Simulation summary

Crystal; Space group; Method; Elastic constant C44 [GPa]; Poisson's ratio (Voigt–Reuss–Hill average); Longitudinal sound speed in the polycrystalline material [km s⁻¹]; Polycrystalline shear wave velocity [km s⁻¹]; Debye temperature derived from elastic moduli [K]
Zn2SrF6; P-31m; SevenNet-0 (machine-learned potential); 34.26; 0.344; 4.988; 2.432; 331.6